crystal; symmetry; observed; method; remark; Γ-point TO mode frequency [cm⁻¹]
zircon-type scandium(III) phosphate; -; -; GGA-PBE; the highest polar mode's; 1025
BN; F-43m; zone-centre TO phonon 130.9 meV (zincblende); AM05; -; 1049